Simulation summary

Task: estimate the PBEsol at r2SCAN's lattice result for P_Si–Sc_Si in 4H-carborundum (4H polytype, charge 0, C1 symmetry, local vibrational mode: the only one, mostly of atoms other than the defect's P, in a phonon gap) (remark: its lab check passed, but had no case like this).
Answer: harmonic vibrational wavenumber 675 cm^-1

Task: estimate the CCSD(T)//ωB97X-D3(BJ) result for the gas-phase dissociative electron attachment e⁻ + C2F5CH=CH2 → CH2CHCF2CF2 + F⁻ (parent molecule: 3,3,4,4,4-pentafluoro-1-butene) (remark: not checked against measurements).
Answer: Eth (thermochemical, 0 K) 2.04 eV

Q: What does HSE06 ΔSCF give for an Al atom (bonded to 2 O at 1.77 to 1.78 Å and 1 C at 1.97 Å; 1.9 Å from the defect's centre; 1.1 Å into the amorphous Al2O3 from the interface at the C face (000-1) of 4H-SiC) at an O vacancy (charge 0; 1.8 Å into the amorphous Al2O3 from the interface at the C face (000-1) of 4H-SiC) in a stack of Al2O3/4H-SiC(0001) stack (remark: atoms' shifts narrowly missed their lab check; one small model of the interface; the frozen core made Al's shifts 12% off in test molecules)?
A: The aluminum 2p binding energy minus its average over the interior of the amorphous Al2O3 lacking the defect is -0.85 eV.

Q: What does optB88-vdW//rev-vdW-DF2 give for CH3NH(ads) → CH2NH(ads) + H(ads) on Al/Cu-terminated η2-CuAl(001) in the b < c < a axis setting (remark: the same calculation in rev-vdW-DF2 missed its lab check; the saddle is mainly another motion than the bond's breaking)?
A: The energy barrier for the surface reaction from the adsorbed initial state is 1.18 eV.

Task: estimate the r2SCAN+rVV10 on r2SCAN geometries result for the recoil ejection of AlF from the surface of fluorinated α-Al2O3(0001), with 15.3 bridging F per nm², then modified (O replaced by 2 F: 4.4 per nm²) (kick along the outward normal to the group AlF as a whole with ligands that it shared with its neighbours, which has 5 Al-F and 1 F-Al bonds to the surface and whose Al lies 1.17 Å below the highest atom, 1.37 nm² cell at 0 K) (remark: not checked against measurements).
Answer: energy required to fully detach neutral AlF without re-optimisation of either fragment 15.49 eV

Task: estimate the LAK on r2SCAN geometries result for an In atom (bonded to 6 O; 3.05 Å from the defect) at an O vacancy holding one H (charge -1; as H on metal; the missing O was bonded to 3 In and 1 Ga; nearest metals Ga at 1.6 Å, In at 1.8 Å, In at 2.3 Å, In at 2.7 Å and In at 3.4 Å) in amorphous In-Ga-Zn oxide (In:Ga:Zn = 3:1:1) (remark: such values missed their lab check, which had only other elements; a learned potential made the glass; metals trap two of the electrons, and in HSE06 such forms are almost never as stable as charge +1).
Answer: indium-115 quadrupolar coupling C_Q -344 MHz

Q: What does r2SCAN give for a Zn atom (bonded to 4 O at 1.94 to 2.15 Å) in In-Zn-O in the amorphous phase (In:Zn at. ratio 1:5) (defect-free, quenched sample 5) (remark: such values missed their lab check; a learned potential made the glass)?
A: The C_Q(⁶⁷Zn) is -25.8 MHz and the ηQ is 0.48.

Task: estimate the r2SCAN result for Cl_Si at the coincidence-site-lattice interface between Si-terminated NiSi2(111) and O-terminated α-quartz SiO2(0001) (substituting for Si 0.7 Å from the interface plane, one solute atom per 0.88 nm², matched at 7:4 surface cells, rotated by 19.1°, SiO2 strained by 2.4% and 2.4%) (remark: not checked against measurements; an idealized interface, with no sites tried inside the SiO2; the partner has distorted; the solute relaxes over 1 Å off that site).
Answer: impurity segregation energy with respect to a substitutional lattice site in bulk NiSi2 (negative if bound) -2.93 eV

Q: What does harmonic transition-state theory on RPBE//rev-vdW-DF2 give for bond cleavage in Ta(CH3)(NH)Cl* yielding Ta(CH3)(NH)* + Cl* on ε-TaN(10-11) terminated by N atoms (remark: an earlier saddle may be higher)?
A: The log10 of the forward rate constant in s⁻¹ at 200 °C is 2.6, the log10 of the forward rate constant in s⁻¹ at 300 °C is 4.5, the log10 of the forward rate constant in s⁻¹ at 400 °C is 5.8 and the log₁₀(k_−1/s⁻¹), reverse step, per site with θ = 1 for each reacting adsorbate, T = 300 °C is 5.0.

Task: estimate the PBEsol result for interstitial B at the coincidence interface of Si-terminated CoSi2(111) with N-terminated wurtzite AlN(000-1) (one solute atom per 1.10 nm², matched at 9:13 surface cells, rotated by 13.9°, AlN strained by 0.7% and 0.7%) (remark: the same calculation in r2SCAN missed its lab check; an idealized interface, with no sites tried inside the AlN; it's nearly two separate defects in one place; may depend strongly on the coverage; on the faces it's nearly two separate defects; the conductor would break within itself first).
Answer: Rice-Wang strengthening energy per solute atom (positive = strengthening, negative = embrittling), solute remaining on the CoSi2 surface -0.01 eV

Task: estimate the r2SCAN with HSE06 band edges result for the point defect Ru_i in ZnMgO2 [Pmc21, orthorhombic] (an ordered alloy, in the growth that favours it most, with chemical potentials relative to the elements of 0 eV for Ru) (remark: a lower state may be missing; an unsure finite-size correction; not checked against measurements).
Answer: formation energy (charge +4, Fermi level at VBM) -1.36 eV, formation energy (charge +3, Fermi level at VBM) -0.90 eV, formation energy (charge +2, Fermi level at VBM) 0.28 eV and E_form (EF at midgap) 4.14 eV

Q: What does HSE06 give for Cu_Zn–S_O in wurtzite zinc monoxide (in its lowest form at each charge) (remark: not checked against measurements)?
A: The formation energy relative to the unstrained crystal at -1.5% hydrostatic volume strain, charge +1, Fermi energy at the valence band edge is 170 meV and the formation energy at +1% strain under [100] uniaxial stress relative to the unstrained crystal, charge state +1, energetically most favourable orientation, Fermi level at the valence band maximum is -54 meV.

Q: What does PBEsol give for the band of the rock of CH3 bonded to three Mo (the higher in wavenumber of 2 such; one mode per cell) at the reacting site after the step GaMe3 → GaMe2* + Me* on bare Mo(110) (1.1 nm² cell) (remark: such values missed their lab check in r2SCAN+rVV10; the product may have lower forms)?
A: The ω_harm is 536 cm^-1.

Q: What does optB88-vdW//rev-vdW-DF2 give for SiHI2 adsorbate on RuSi(110) in the CsCl structure, terminated by both Ru and Si, carrying 12.3 preadsorbed F per nm² (0.97 nm² cell) (remark: the same calculation in rev-vdW-DF2 missed its lab check on clean surfaces; the surface itself rearranges; the layer rearranges into a lower form than its reference; the layer has a lower arrangement that the search missed; may include a further rebuilding of the surface)?
A: The ΔEf (vs. HI(g), SiH4(g), H2(g)) is -2.51 eV.

Q: What does r2SCAN on HSE06 geometries give for Ca_Ga–N_O in monoclinic gallium sesquioxide (charge +3, spin 1/2, on the O site with 3 Ga at a mean 1.91 Å and the Ga site with 6 O at a mean 2.00 Å, about C1 symmetry, nucleus: Ga with 4 O at 1.77 to 2.02 Å, 2.6 Å from the atom with the most spin)?
A: The nuclear quadrupole coupling constant (NQCC) of gallium-69 is 55.9 MHz and the atomic spin population (Voronoi partitioning) is 0.013 electrons.

Q: What does PBEsol give for the point defect Au_i in boron nitride [F-43m, cubic] (in the lowest form on its migration path) (remark: not checked against measurements)?
A: The relaxation volume in charge state +1 with the Fermi level at the valence band maximum is 24.0 Å3 and the relaxation volume in charge state +1 with the Fermi level at the conduction band minimum is 24.4 Å3.

Q: What does LAK ΔSCF on r2SCAN geometries give for a Ti atom (bonded to 5 N at 1.97 to 2.12 Å and 1 F at 2.37 Å; bonded to the added F; 2.2 Å into the electrode from the electrode's outer plane) at interstitial F (2.3 Å into the electrode from the electrode's outer plane) in a stack of monoclinic HfO2(010) slab contacted on both sides by TiN(001) (remark: atoms' shifts narrowly missed their lab check; one small model of the interface; the stack has a lower, rebuilt form; includes a wider rearrangement of the stack; atoms move off their sites)?
A: The Ti 2p3/2 core-electron binding energy (CEBE) from the Fermi level, with one-line calibration to experiment is 454.63 eV and the Ti 2p XPS peak shift on the binding-energy scale, measured from the mean position inside the defect-free electrode is -0.34 eV.

Q: What does r2SCAN+rVV10 give for the reaction SiH(NMe2)3 → SiH(NMe2)2* + NMe2* (dissociative adsorption) on bare anatase TiO2(101) (1.16 nm² cell) (remark: so low a frequency is only rough)?
A: The lower bound on the imaginary frequency of the transition state is 184 cm^-1.

Task: estimate the RPBE//rev-vdW-DF2 result for the reaction Ru(acac)3* → Ru(acac)2* + acac* on Al-terminated RuAl(100) precovered with 1.9 CH3CH(CH2)CH3 per nm² (1.61 nm² cell, acac: acetylacetonate) (remark: a lower path may have been missed; no saddle, and the path may rise further).
Answer: energy of the highest point on the proposed path relative to the adsorbed reactant 0.64 eV

Task: estimate the ωB97M-V/C-PCM//B3LYP-D4 result for the aqueous cleavage of the Si-O bond of Si(CH3)2(OH)-OSiH3 (a cluster model of a low-k organosilicate) by HO2⁻ with its O-O bond intact (3 further explicit waters, etchant at 1 mol/L, associative path) (remark: this method missed its lab check).
Answer: Gibbs energy change ΔG for forming the prereaction complex from the separated reactants at 25 °C -5.7 kJ mol⁻¹, Gibbs free energy change at 25 °C from the separated reactants to transition state 1 (Si-O bond-forming step) 37.1 kJ mol⁻¹, G(adduct intermediate) − G(separated reactants) at 25 °C 28.1 kJ mol⁻¹, G(TS2) − G(separated reactants) for the Si–O bond-breaking step at 25 °C 49.8 kJ mol⁻¹ and ΔG(separated reactants → product complex) at 25 °C 4.1 kJ mol⁻¹

Q: What does BEEF-vdW on rev-vdW-DF2 geometries give for an ordered monolayer of the carboxylic acid C7H5F9O2 (R-COOH → RCOO* + H*, R = 1H,1H,2H,2H-perfluorohexyl, H* on a surface anion) on bare monoclinic ZrO2(-111) (2.25 molecules per nm², 1 per cell) (remark: this kind of calculation missed its lab check; such changes were mostly too negative)?
A: The change in work function after coating, taken as the vacuum-level step with band bending neglected is -0.61 eV.

Q: What does r2SCAN give for Ga_i diffusion in Ti2CN [I41/amd, tetragonal] (an ordered alloy)?
A: The Bader charge of Ga in the lowest-energy configuration is -0.41 e, the magnetic moment of Ga in the lowest-energy state is 0 μB, the ΔV_rel (ground state) is 21.0 Å3, the closest Ga-C contact in the lowest-energy structure is 1.87 Å and the closest Ga-Ti contact in the lowest-energy structure is 2.33 Å.

Q: What does HSE06 on r2SCAN geometries give for an O atom (bonded to 4 In at 2.15 to 2.36 Å) in amorphous In-Ga oxide (In:Ga = 3:1) (defect-free, quenched sample 7) (remark: such values missed their lab check; a learned potential made the glass)?
A: The C_Q (e²qQ/h) of ¹⁷O is 2.41 MHz.

Q: What does r2SCAN ΔSCF give for a Ti atom (bonded to 4 N at 1.94 to 2.14 Å and 1 O at 2.23 Å; 2.8 Å from the defect's centre; in the electrode's outer plane) at Al on N's site (2.0 Å into the amorphous SiO2 from the electrode's outer plane) in a stack of amorphous SiO2 sandwiched between TiN(001) electrodes with 1.7 additional O atoms/nm² (remark: atoms' shifts narrowly missed their lab check; one small model of the interface; atoms move off their sites)?
A: The Ti 2p binding energy shift with respect to the same atom without the defect is -0.93 eV.

Q: What does LAK on r2SCAN geometries give for an O atom (bonded to 1 In, 1 Ga and 2 Zn; 2.82 Å from the defect) (the lower in coupling of 2 such) at an O vacancy with one H 3.7 Å away (charge -1; as H on metal; the missing O was bonded to 1 In, 1 Ga and 2 Zn; the metals nearest to the vacant site are Ga at 1.2 Å, Ga at 1.7 Å, Ga at 2.8 Å, Zn at 3.0 Å and In at 3.3 Å) in InGaZnO4 (amorphous, quench rate = 3 K/ps) (remark: such values missed their lab check; a learned potential made the glass; it may ionize in a larger cell; metals trap two of the electrons, and in HSE06 such forms are almost never as stable as charge +1; the sign means little, as η is near 1)?
A: The C_Q (e²qQ/h) of ¹⁷O is -1.23 MHz.

Q: What does HSE06 give for La_Zr–Vac_O in zircon-type ZrSiO4 (charge +2, spin 1/2, about C1 symmetry, nucleus: O with 1 Si at 1.65 Å and 2 Zr at 2.12 to 2.88 Å, with the most spin) (remark: the defect's images may have set the spin's place)?
A: The a_iso(¹⁷O) is -55.3 MHz, the electron–nuclear dipolar coupling constant T for ¹⁷O (A∥ = A_iso + 2T) is -94.2 MHz, the quadrupolar coupling constant χ of oxygen-17 is -9.73 MHz, the quadrupolar asymmetry parameter ηQ is 0.75, the atomic spin population (Voronoi partitioning) is 0.581 electrons and the s contribution to the site's PAW-sphere spin magnetisation is 0.011 electrons.

Q: What does LAK on r2SCAN geometries give for an In atom (with a share of the trapped electrons; neighbours O at 2.09, 2.17, 2.17 and 2.17 Å; nearest metal In at 2.87 Å; 2.67 Å from the defect) at interstitial H (charge -1; as a hydroxyl; nearest metals Zn at 2.5 Å, Zn at 2.6 Å, In at 2.7 Å, In at 2.7 Å and In at 2.8 Å) in In-Zn-O in the amorphous phase (In:Zn at. ratio 5:1) (remark: such values missed their lab check, which had only other elements; a learned potential made the glass; it may ionize in a larger cell; metals trap two of the electrons, and in HSE06 such forms are almost never as stable as charge +1)?
A: The indium-115 quadrupolar coupling C_Q is 129 MHz and the ηQ is 0.89.

Q: What does B3LYP-D4/C-PCM give for first TS, Si-Si cleavage of Si(SiH3)(OH)2-SiH3 (Si cluster) by F⁻, aq. (1 further explicit water, etchant at 1 mol/L, associative path; at this point: Si-F forms)?
A: The Si–Si_LG distance (LG: leaving group) is 2.342 Å, the magnitude of the unstable-mode frequency is 59 cm^-1, the length of the forming Si–F bond is 2.293 Å and the angle between the forming bond and the leaving-group bond is 74 °.

Task: estimate the HISS result for Al_Si–H_i in alpha-quartz silicon(IV) oxide [P3221, trigonal] (net spin 1 μB at charge -1 and 0 μB at charge -2) (remark: one charge is never the lowest (negative U); the pair isn't bound at some charges; one vibration describes it poorly; such values missed their lab check).
Answer: Huang–Rhys S of the final charge state -1 after a vertical transition at the geometry of charge state -2 67, effective phonon energy at charge -1, -1/-2 configuration coordinate 39 meV, Huang–Rhys S of the final charge state -2 after a vertical transition at the geometry of charge state -1 35, effective phonon energy at charge -2, -1/-2 configuration coordinate 73 meV and spectral width of the emission at T = 0 K (h⁺ capture, initial q = -2) 0.73 eV

Task: estimate the optB86b-vdW on r2SCAN geometries result for In solute in dipalladium silicide [P-62m, hexagonal] (rich limits set by the pure elements or spontaneous vacancies, ignoring other compounds) (remark: the same calculation in r2SCAN missed its lab check; this route is in doubt).
Answer: equilibrium activation energy Q for diffusion via Pd vacancies in the Pd-rich limit, measured from its lowest-energy site 5.35 eV and Q (V_Pd mechanism, equilibrium, Si-rich, from the most stable site) 1.67 eV

Q: What does r2SCAN on r2SCAN+rVV10 geometries give for a Cl atom (bonded to 3 W of the surface) of reacted SiH3Cl (split into SiH3 (on W) and Cl (on W)) on pristine tungsten (110) substrate (coverage 0.88 per nm²) (remark: other products may be lower)?
A: The Cl Bader charge (ground state) is -0.63 e, the net Bader charge of the core-ionized chlorine atom, core-hole charge included is -0.13 e and the change in adsorbate Bader electron population from the ground state to the core-hole state (overestimates electron transfer) is 0.56.

Task: estimate the scalar-relativistic ωB97M-V result for an isolated pair of neutral La and Pb atoms (lowest electronic state found, relative to the separate atoms) (remark: not checked against measurements; lacks spin-orbit coupling, which matters here).
Answer: interatomic potential at 1.2 Å 166.5 eV, interatomic potential at 1.3 Å 113.4 eV, interatomic potential at 1.4 Å 78.33 eV, interatomic potential at 1.5 Å 54.42 eV, interatomic potential at 1.6 Å 37.73 eV and interatomic potential at 1.8 Å 17.39 eV